## Li2TaNbSe6 [R3]
GW (G₀W₀@PBE) results
computed Eg^dir: 0.850 eV

## SnSSe, sheet
PBE results
E_form: -0.3 eV per atom

## Ga3AlSb4 [Cm], Cm order with 46% unlike pairs
PBEsol results
ΔE vs. Pm order: 0.181 meV per atom

## Li2ZrTeO6 [R3], -0.8% biaxial strain parallel to (0001)
PBE results
lowest Γ-point phonon frequency excluding acoustic modes (imaginary reported as negative): 164.0 1/cm
average high-frequency dielectric constant: 4.355
mean long-wavelength refractive index: 2.087